HSE06 on r2SCAN geometries run on amorphous gallium-zinc oxide (1:1 Ga:Zn), O atom (bonded to 1 Ga and 2 Zn; to 2 Ga and 2 Zn without the defect; 3.31 Å from the defect) at interstitial H (charge +1; as a hydroxyl; nearest metals Ga at 2.4 Å, Ga at 2.6 Å, Zn at 2.6 Å, Zn at 2.6 Å and Zn at 2.6 Å) (remark: such values missed their lab check; a learned potential made the glass; includes a lasting rearrangement of the glass) finished: ¹⁷O quadrupolar coupling constant C_Q = 4.33 MHz
r2SCAN+rVV10 run on a shorted capacitor of wurtzite GaN (0001) between N-ended ZrN(111) electrodes, 8 cation planes thick, rock-salt ZrN strained to fit the film, abrupt single-domain model, planes counted from the interface that the polarization points away from (remark: not checked against measurements) finished: cation ⟨q_Bader⟩ in cation layer 1 = 1.60 e, cation ⟨q_Bader⟩ in cation layer 2 = 1.60 e, cation ⟨q_Bader⟩ in cation layer 3 = 1.62 e, cation ⟨q_Bader⟩ in cation layer 4 = 1.62 e, cation ⟨q_Bader⟩ in cation layer 5 = 1.62 e, cation ⟨q_Bader⟩ in cation layer 6 = 1.62 e